Computed values

Task: estimate the DFT-PBEsol result for tungsten molybdenum nitride (WMo₅N₆) (C2/m, no. 12) (uniaxial strain ε = +1% along [010]).
Answer: DOS within ~0.4 eV of E_F 0.465 states/eV per atom, strain energy E_s 1.531 meV atom⁻¹ and uniaxial tensile stress (negative in compression) 4.865 GPa

Q: What does DFT-PBE give for the Pt-Al compound Pt₂Al₃ (P3̄m1, no. 164)?
A: The DOS within ~0.2 eV of E_F is 0.177 states/eV per atom, the polarization-averaged intraband plasma energy is 5.403 eV, the ab-plane unscreened plasma frequency is 5.897 eV, the ħω_p,c is 4.247 eV, the ρ × λ (directional average) is 17.14 10⁻¹⁶ Ω m² and the ρλ perpendicular to the c-axis is 14.39 10⁻¹⁶ Ω m².

Q: What does PET-OMAD-S (machine-learned potential) give for AsPS₄ (I4̄, no. 82)?
A: The E_form is 0.0 eV per atom.

Q: What does DFT-PBEsol give for Li2TaNbO6 (R3) (+1% biaxial strain in the (0001) plane)?
A: The strain perpendicular to the (0001) plane is -0.582 %.

Task: estimate the DFT-PBEsol result for niobium molybdenum nitride (NbMo₇N₈) (P3m1, no. 156) (uniaxial strain ε = -2% along [0001]).
Answer: average volume per atom 10 Å3/atom

Q: What does rSCAN give for hafnium titanium nitride (Hf₂Ti₃N₅) (I4/mmm, no. 139)?
A: The E_form is -2.0 eV per atom.

Q: What does CHGNet 0.3.0 (machine-learned potential) give for Cr3Si-type Mo₃Si ((110) in-plane biaxial strain of -1%)?
A: The strain energy E_s is 2.659 meV atom⁻¹ and the ⟨σ_∥⟩ (tension positive) is -2.854 GPa.

Q: What does DFT-PBEsol give for the Mn-Fe-Pd-Ni compound MnFePd₃Ni₃ (P2/m, no. 10)?
A: The lattice parameter along the a axis is 5.187 Å, the unit-cell edge length b is 3.707 Å, the unit-cell edge length c is 5.205 Å, the theoretical density is 10.05 g/cm^3, the ⟨d_NN⟩ is 2.556 Å and the conventional unit cell angle β is 90.49 deg.